DFT results

K2HfCl4Br2 in I4/m was studied in PET-OMAD-S (machine-learned potential), where its E_form equals -1.9 eV/atom.